formula & system & functional & remark & result \\
\hline
F-Si(100) surface (2×1, 1 F on each dimer atom) & etch step Br2(g) → Br (on a further Si) + Br (on a further Si), with the surface's Si-Si parted (the first reaction of Br2 near the Si-Si back bond of (*Si)SiF3; once the site has reacted with 2 F2), 1.18 nm² surface cell & transition-state theory on rev-vdW-DF2//r²SCAN+rVV10 & r2SCAN+rVV10 missed its lab check on barriers; another bond may react more easily & log₁₀[r(1 Torr, 25 °C)/s⁻¹] for reaction from the gas phase (r per free site) -2.0; log₁₀[r(1 Torr, 250 °C)/s⁻¹] for reaction from the gas phase (r per free site) -0.4; log₁₀[r(1 Torr, 600 °C)/s⁻¹] for reaction from the gas phase (r per free site) 0.7; base-10 logarithm of the first-order rate constant in s⁻¹ for reaction of the adsorbed reactant at 25 °C 4.9; base-10 logarithm of the first-order rate constant in s⁻¹ for reaction of the adsorbed reactant at 250 °C 7.9; base-10 logarithm of the first-order rate constant in s⁻¹ for reaction of the adsorbed reactant at 600 °C 9.5 \\
α-cristobalite SiO₂(101) with 4.9 single Si-OH groups per nm² & reaction O-Sb(OEt)2* + H → O-Sb(OEt)* + EtOH (ligand's removal by a hydrogen atom; following O-H* + Sb(OEt)3 → O-Sb(OEt)2* + EtOH; the grafted Sb is bonded to one O of the surface), 1.63 nm² surface cell & transition-state theory on RPBE//r²SCAN+rVV10 & not checked against measurements; a lower path may exist & log10 of the gas-surface reaction rate in s⁻¹ per free site at a reactant gas pressure of 1 Torr and 100 °C -1.0; log10 of the gas-surface reaction rate in s⁻¹ per free site at a reactant gas pressure of 1 Torr and 200 °C 0.2; log10 of the gas-surface reaction rate in s⁻¹ per free site at a reactant gas pressure of 1 Torr and 300 °C 1.0; log10 of the gas-surface reaction rate in s⁻¹ per free site at a reactant gas pressure of 1 Torr and 400 °C 1.6 \\
Si₀.₅Ge₀.₅(100) with OH on the Si end and H on the Ge end of every dimer, alternating sides along the dimer row & reaction O-H* + InMe3 → O-InMe2* + CH4 (first ligand exchange), 1.22 nm² surface cell & transition-state theory on RPBE//r²SCAN+rVV10 & r2SCAN+rVV10 missed its lab check on barriers; one random arrangement of the alloy & log10 of the gas-surface reaction rate in s⁻¹ per free site at a reactant gas pressure of 1 Torr and 100 °C -10.7; log10 of the gas-surface reaction rate in s⁻¹ per free site at a reactant gas pressure of 1 Torr and 200 °C -8.6; log10 of the gas-surface reaction rate in s⁻¹ per free site at a reactant gas pressure of 1 Torr and 300 °C -7.2; log10 of the gas-surface reaction rate in s⁻¹ per free site at a reactant gas pressure of 1 Torr and 400 °C -6.3 \\
β-Si3N4(0001) with 6.0 Si-H and 6.0 NH per nm² & etch step (*N)2(*NH)SiH + HF(g) → (*N)2SiHF···*NH2 (HF adding across the Si-N back bond (to *NH)), 1.50 nm² cell & transition-state theory on HSE06-D3(BJ)//r²SCAN+rVV10 with a ωB97M-V cluster correction & r2SCAN+rVV10 missed its lab check on barriers & log₁₀[r(1 Torr, 25 °C)/s⁻¹] for reaction from the gas phase (r per free site) -10.7; log₁₀[r(1 Torr, 250 °C)/s⁻¹] for reaction from the gas phase (r per free site) -5.1; log₁₀[r(1 Torr, 600 °C)/s⁻¹] for reaction from the gas phase (r per free site) -2.2; base-10 logarithm of the first-order rate constant in s⁻¹ for reaction of the adsorbed reactant at 25 °C -7.8; base-10 logarithm of the first-order rate constant in s⁻¹ for reaction of the adsorbed reactant at 250 °C 0.8; base-10 logarithm of the first-order rate constant in s⁻¹ for reaction of the adsorbed reactant at 600 °C 5.3 \\
Ge(111), with one H on each top Ge atom & etch step (*Ge)Si(OH)3 + HF(g) → *GeH + SiF(OH)3(g) (HF breaking the last Si-Ge back bond), 1.25 nm² cell & transition-state theory on RPBE//r²SCAN+rVV10 & r2SCAN+rVV10 missed its lab check on barriers & log₁₀[r(1 Torr, 25 °C)/s⁻¹] for reaction from the gas phase (r per free site) -20.2; log₁₀[r(1 Torr, 250 °C)/s⁻¹] for reaction from the gas phase (r per free site) -10.8; log₁₀[r(1 Torr, 600 °C)/s⁻¹] for reaction from the gas phase (r per free site) -5.7; base-10 logarithm of the first-order rate constant in s⁻¹ for reaction of the adsorbed reactant at 25 °C -13.1; base-10 logarithm of the first-order rate constant in s⁻¹ for reaction of the adsorbed reactant at 250 °C -2.3 \\
otherwise H-covered 3C-SiC(001)-2×1 & reaction H2(g) + Cl* → H* + HCl(g) (exchange with a surface group; the two bonds swap partners) at a surface Si atom, a neighbouring Si bears H, 1.52 nm² cell & transition-state theory on HSE06-D3(BJ)//r²SCAN+rVV10 & not checked against measurements & log10 of the gas-surface reaction rate in s⁻¹ per free site at a reactant gas pressure of 1 Torr and 1100 °C -3.5; log10 of the gas-surface reaction rate in s⁻¹ per free site at a reactant gas pressure of 1 Torr and 1350 °C -2.3; log10 of the gas-surface reaction rate in s⁻¹ per free site at a reactant gas pressure of 1 Torr and 1600 °C -1.3 \\
clean Ge(001)-2×1 & reaction SnH4(g) → SnH3* + H* (dissociative adsorption; SnH3 goes to the Ge atom and H to the Sn atom) at neighbouring atoms of two dimers in one row (bare Ge and bare Sn), 2.56 nm² cell & transition-state theory on HSE06-D3(BJ)//r²SCAN+rVV10 & r2SCAN+rVV10 missed its lab check on barriers; a barrierless path may exist; a lower path may exist; may be too high, as neighbouring dimers tilt alike at a saddle & log10 of the gas-surface reaction rate in s⁻¹ per free site at a reactant gas pressure of 1 Torr and 300 °C 0.7; log10 of the gas-surface reaction rate in s⁻¹ per free site at a reactant gas pressure of 1 Torr and 400 °C 1.0; log10 of the gas-surface reaction rate in s⁻¹ per free site at a reactant gas pressure of 1 Torr and 500 °C 1.3; log₁₀ of the first-order rate constant for reaction from the adsorbed state, in s⁻¹, at 300 °C 5.7; log₁₀ of the first-order rate constant for reaction from the adsorbed state, in s⁻¹, at 400 °C 6.7; log₁₀ of the first-order rate constant for reaction from the adsorbed state, in s⁻¹, at 500 °C 7.5 \\
otherwise clean GaAs(111)A 2×2 surface & reaction H2(g) + CH3* → H* + CH4(g) (exchange with a surface group; the molecule's H atom bonds to the surface group's C atom, and the rest of the molecule stays on the surface) at a surface Ga atom, adjacent As-H group, surface supercell of 1.66 nm² & transition-state theory on RPBE//r²SCAN+rVV10 & not checked against measurements & log10 of the gas-surface reaction rate in s⁻¹ per free site at a reactant gas pressure of 1 Torr and 400 °C -8.9; log10 of the gas-surface reaction rate in s⁻¹ per free site at a reactant gas pressure of 1 Torr and 550 °C -6.7; log10 of the gas-surface reaction rate in s⁻¹ per free site at a reactant gas pressure of 1 Torr and 700 °C -5.1 \\
non-crystalline InGaZnO₄ with 6.9 surface OH per nm² & reaction O-Hf(C5H5)(NMe2)2* + H2O → O-Hf(C5H5)(NMe2)(OH)* + HNMe2 (co-reactant's ligand exchange; following O-H* + HfCp(NMe2)3 → O-Hf(C5H5)(NMe2)2* + HNMe2; the grafted Hf is bonded to two O of the surface), 1.16 nm² surface cell & transition-state theory on RPBE//r²SCAN+rVV10 & r2SCAN+rVV10 missed its lab check on barriers; a higher saddle may lie on the way; a lower path may exist; one patch of a glass that a learned potential made; the saddle may be that of another motion & log10 of the gas-surface reaction rate in s⁻¹ per free site at a reactant gas pressure of 1 Torr and 100 °C 0.9; log10 of the gas-surface reaction rate in s⁻¹ per free site at a reactant gas pressure of 1 Torr and 200 °C 1.4; log10 of the gas-surface reaction rate in s⁻¹ per free site at a reactant gas pressure of 1 Torr and 300 °C 1.7; log10 of the gas-surface reaction rate in s⁻¹ per free site at a reactant gas pressure of 1 Torr and 400 °C 1.9; log₁₀ of the first-order rate constant for reaction from the adsorbed state, in s⁻¹, at 100 °C 9.1; log₁₀ of the first-order rate constant for reaction from the adsorbed state, in s⁻¹, at 200 °C 10.1 \\
(101̄4) CoCl₂ surface & ligand transfer Cl* + CF3COOH → CF3COO* + HCl, which hands CF3COO to a top Co atom (originally bonded to 5 Cl), 1.49 nm² surface cell & transition-state theory on HSE06-D3(BJ)//r²SCAN+rVV10 & r2SCAN+rVV10 missed its lab check on barriers; a lower path may exist; the products lie above the transition state & log10 of the rate of passing over the activation barrier in s⁻¹ per available site, gas reactant at 1 Torr, 150 °C -2.0; log10 of the rate of passing over the activation barrier in s⁻¹ per available site, gas reactant at 1 Torr, 250 °C -1.6; log10 of the rate of passing over the activation barrier in s⁻¹ per available site, gas reactant at 1 Torr, 350 °C -1.4; log10 of the first-order rate constant in s⁻¹ for reaction of the adsorbed reactant at 150 °C 2.2; log10 of the first-order rate constant in s⁻¹ for reaction of the adsorbed reactant at 250 °C 4.1; log10 of the first-order rate constant in s⁻¹ for reaction of the adsorbed reactant at 350 °C 5.5 \\
hydroxylated rutile SnO2(110), with 4.7 terminal OH and 4.7 bridging OH per nm² & reaction OH* + HCOOH → O2CH* + H2O (surface group's replacement), 1.29 nm² cell & transition-state theory on r²SCAN+rVV10 & not checked against measurements; sensitive to the slab's thickness & log10 of the gas-surface reaction rate in s⁻¹ per free site at a reactant gas pressure of 1 Torr and 100 °C -3.1; log10 of the gas-surface reaction rate in s⁻¹ per free site at a reactant gas pressure of 1 Torr and 200 °C -2.4; log10 of the gas-surface reaction rate in s⁻¹ per free site at a reactant gas pressure of 1 Torr and 300 °C -1.9; log10 of the gas-surface reaction rate in s⁻¹ per free site at a reactant gas pressure of 1 Torr and 400 °C -1.5; log₁₀ of the first-order rate constant for reaction from the adsorbed state, in s⁻¹, at 100 °C -1.5; log₁₀ of the first-order rate constant for reaction from the adsorbed state, in s⁻¹, at 200 °C 1.4 \\
fluorinated (1̄11) surface of monoclinic HfO₂ with 18.3 F atoms per nm² & ligand transfer F* + Al(CH3)3 → CH3* + AlF(CH3)2, which hands CH3 to a top Hf atom (originally bonded to 5 F and 3 O; already with 1 CH3 in place of as many F), 1.31 nm² surface cell & transition-state theory on HSE06-D3(BJ)//r²SCAN+rVV10 & r2SCAN+rVV10 missed its lab check on barriers; a higher saddle may lie on the way; a surface atom is also pulled from its site; the products lie above the transition state; the starting surface has a lower form; the surface is metastable, as it has a lower form & log10 of the rate of passing over the activation barrier in s⁻¹ per available site, gas reactant at 1 Torr, 150 °C -1.0; log10 of the rate of passing over the activation barrier in s⁻¹ per available site, gas reactant at 1 Torr, 250 °C -1.0; log10 of the rate of passing over the activation barrier in s⁻¹ per available site, gas reactant at 1 Torr, 350 °C -1.0; log10 of the first-order rate constant in s⁻¹ for reaction of the adsorbed reactant at 150 °C 1.3; log10 of the first-order rate constant in s⁻¹ for reaction of the adsorbed reactant at 250 °C 3.2; log10 of the first-order rate constant in s⁻¹ for reaction of the adsorbed reactant at 350 °C 4.5 \\
clean surface of amorphous Al₂O₃ & ligand transfer O* + CF4 → O-CF3* + F*, which hands F to a top Al atom (originally bonded to 3 O), 1.11 nm² surface cell & transition-state theory on r²SCAN+rVV10 & not checked against measurements; one patch of a glass that a learned potential made & log10 of the rate of passing over the activation barrier in s⁻¹ per available site, gas reactant at 1 Torr, 150 °C -12.1; log10 of the rate of passing over the activation barrier in s⁻¹ per available site, gas reactant at 1 Torr, 250 °C -9.3; log10 of the rate of passing over the activation barrier in s⁻¹ per available site, gas reactant at 1 Torr, 350 °C -7.4; log10 of the first-order rate constant in s⁻¹ for reaction of the adsorbed reactant at 150 °C -5.1; log10 of the first-order rate constant in s⁻¹ for reaction of the adsorbed reactant at 250 °C -1.8; log10 of the first-order rate constant in s⁻¹ for reaction of the adsorbed reactant at 350 °C 0.4 \\
H/AlN(0001), with the reaction site excluded from the H coverage & reaction In(CH3)3(g) + NH2* → NH(In(CH3)2)* + CH4(g) (exchange with a surface group; the two bonds swap partners) at a surface Al atom, 75% H coverage of the top-layer atoms, H bonded to a neighbouring Al, lateral cell area 1.00 nm² & transition-state theory on RPBE//r²SCAN+rVV10 & not checked against measurements; a lower path may exist; other bonds change too; the surface rearranged as it relaxed & log10 of the gas-surface reaction rate in s⁻¹ per free site at a reactant gas pressure of 1 Torr and 1100 °C -4.1; log10 of the gas-surface reaction rate in s⁻¹ per free site at a reactant gas pressure of 1 Torr and 1350 °C -3.3; log10 of the gas-surface reaction rate in s⁻¹ per free site at a reactant gas pressure of 1 Torr and 1600 °C -2.7 \\
unpassivated Cu(110) surface & reaction NH3 → NH2* + H* (dissociative adsorption), 1.08 nm² surface cell & transition-state theory on RPBE//r²SCAN+rVV10 & r2SCAN+rVV10 missed its lab check on barriers & log10 of the gas-surface reaction rate in s⁻¹ per free site at a reactant gas pressure of 1 Torr and 200 °C -8.8; log10 of the gas-surface reaction rate in s⁻¹ per free site at a reactant gas pressure of 1 Torr and 300 °C -6.8; log10 of the gas-surface reaction rate in s⁻¹ per free site at a reactant gas pressure of 1 Torr and 400 °C -5.3; log₁₀ of the first-order rate constant for reaction from the adsorbed state, in s⁻¹, at 100 °C -6.9; log₁₀ of the first-order rate constant for reaction from the adsorbed state, in s⁻¹, at 200 °C -2.9; log₁₀ of the first-order rate constant for reaction from the adsorbed state, in s⁻¹, at 300 °C -0.3 \\